Calculated properties

compound & space group & system & functional & remark & result \\
\hline
the gas-phase ligand exchange Ti(CH3CH(CH3)O)4 + Si2H6 → TiH(CH3CH(CH3)O)3 + CH3CH(CH3)OSiH2SiH3 & - & - & PBE0-D3(BJ)//ωB97X-D3(BJ) & not checked against measurements & enthalpy of reaction at 298 K 74.5 kJ/mol \\
alpha-Al2O3 & R-3c & Ca on Al's site next to Hf on Al's site, charge -1, spin 1/2, about C3 symmetry, nucleus: Al with 6 O at 1.84 to 2.01 Å, 3.52 Å from the atom with the most spin, mean of 3 alike & PBEsol on HSE06 geometries & - & ²⁷Al nuclear quadrupole coupling constant (NQCC) -4.09 MHz; site spin magnetisation (Voronoi-cell integration) 0.001 electrons \\
bare Pd(111) surface & - & N atom (in C6H18N3Ti; bonded to 2 C and Ti, and to Pd of the surface; one of 2 alike) of the adsorbed product of the step Ti(NMe2)4 → Ti(NMe2)3* + NMe2*, 0.95 nm⁻² coverage & RPBE ΔSCF on r2SCAN+rVV10 geometries & not checked against measurements; the product may have lower forms & N 1s binding energy shift with respect to N bound to 2 C and one Ti in gas-phase TDMAT (work function of the adsorbate-free surface added) 0.40 eV \\
clean gold (111) surface & - & ordered monolayer of the amine C12H27N (R-NH2 → RNH2*, R = dodecyl), surface density 5.49 molecules per nm², 2 in each cell & rev-vdW-DF2 & not checked against measurements; without the herringbone reconstruction & bare-surface work function Φ0 5.47 eV \\
α-cristobalite SiO₂(101) slab with single (Q3) silanols at a coverage of 4.9 nm⁻² & - & O atom (in C3H8O3V; bonded to H and V; donating an H bond to O) of the adsorbed product of the step O-VO(OiPr)2* + H2O → O-VO(OH)(OiPr)* + iPrOH (earlier: VO(OiPr)3 binds at O-H and loses OiPr as iPrOH), 0.61 nm⁻² coverage & PBEsol ΔSCF on r2SCAN+rVV10 geometries & not checked against measurements; the product may have lower forms & core-level O 1s binding-energy shift (relative to O bonded to V in gaseous VO(OiPr)3) 0.92 eV \\
monoclinic HfO₂ & - & strontium–sulfur complex (SrHf–SO), charge 0, on the O site with 3 Hf at 2.04 to 2.14 Å, atom: S with 1 O at 1.68 Å, 5 Hf at 2.42 to 3.25 Å and 1 Sr at 2.72 Å, part of the defect & r2SCAN ΔSCF & such values missed their lab check, which had only other elements & S 2p core-level binding energy shift relative to substitutional S on the O site in charge state 0 2.79 eV; S 2p initial-state CLS vs. S_O (q = 0) 2.70 eV; final-state contribution to the S 2p core-level shift relative to S on the O site in charge state 0 0.09 eV \\
GeO₂ (amorphous) & - & reaction Ge-O + CH3OH → Ge-OCH3 + H-O of one molecule with one Ge-O bond, single typical site: bond length 1.76 Å, Ge under attack with 4 O neighbors, departing O with 2 Ge neighbors and a bond angle of 116° & PBE0-D3(BJ) on r2SCAN+rVV10 geometries & barely checked against measurements; a learned potential made the glass; probably about 0.2 eV too low, to judge by coupled cluster on molecules; the highest of 2 saddles; a higher saddle may lie on the way & ETS (vs. free gas + empty glass) 1.10 eV; activation energy Ea from the lowest-energy pre-reaction state at the bond 0.94 eV \\
amorphous oxide of In and Ga in the atomic ratio 1:5 & - & O atom (bonded to 3 Ga; 3.78 Å from the defect) at an O vacancy (charge +2; the missing O was bonded to 3 Ga; nearest metals Ga at 1.4 Å, Ga at 2.2 Å, Ga at 2.4 Å, Ga at 3.4 Å and Ga at 3.5 Å) & LAK on r2SCAN geometries & such values missed their lab check; a learned potential made the glass; the structure isn't a minimum in HSE06; includes a lasting rearrangement of the glass & nuclear quadrupole coupling constant C_Q of ¹⁷O 5.09 MHz \\